FrFeMo2O8 (C2/m) by r2SCAN+U -> ΔEf -2.0 eV per atom